* orthorhombic CsCo2S3 in Cmcm, No. 63, anion: S: r2SCAN meta-GGA energy of hydrolysis to H2S -0.26 eV per H₂O
* GdLu2ScAl4 in P4/mmm: r2SCAN meta-GGA bulk modulus 71 GPa
* rhombohedral V3Mo3Ge2 in R32, No. 155: r2SCAN meta-GGA bulk modulus 229 GPa
* monoclinic tungsten pentachloride in C2/c, No. 15: a test of r2SCAN+U+rVV10's magnetic order (no splitting calculated) mean altermagnetic splitting in HSE06 0.000 eV
* orthorhombic Ti2Ni2GeSi in Pmc21, No. 26: r2SCAN meta-GGA formation energy -0.79 eV/atom
* BaPrNiO4 in Cmmm, u: 7.0, j: 0.7, double counting: following, kelvin: 1200: PBEsol+DMFT at 1200 K with U = 7 eV and J = 0.7 eV (remark: 4f levels left out) magnetic ions' share of the states at the poorer edge of the gap by DMFT, taken as 0 if there is no gap or a wide band sets it 30 %
* hexagonal vanadium monoxide in P-6m2, No. 187: r2SCAN+U+rVV10 density 5.58 g/cm³, energy above competing phases 34 meV/atom [measured: VO (Fm-3m): density 5.92 g/cm³ (crystal contains vacancies, below X-ray density, mass and volume)]
* monoclinic LuBi(BO3)2 in C2/m, No. 12: r2SCAN meta-GGA formation energy -2.64 eV/atom